DFT results

Ba3P6O6N8 (P-3), C dopant on an O site
functional: r2SCAN with HSE06 band edges
remark: further charges may be stable
luminescence band width at 300 K for capture of an electron by the defect with charge 0: 0.65 eV

LaMg2NbN4 (Pmn2_1), C dopant on a N site, site 2a at 0 0.14 0.53
functional: r2SCAN with HSE06 band edges
remark: further charges may be stable
luminescence band width at 300 K for capture of an electron by the defect with charge 0: 0.44 eV

BaY2Si2O7F2 (P-1), O vacancy defect, site 2i at 0.29 0.55 0.64
functional: r2SCAN with HSE06 band edges
remark: further charges may be stable
luminescence band width at 300 K for capture of an electron by the defect with charge +1: 0.80 eV

Rb2PtCl6 (Fm-3m), S dopant on a Cl site
functional: r2SCAN+rVV10 with HSE06 band edges
PL FWHM (300 K, hole capture, initial charge -1): 0.36 eV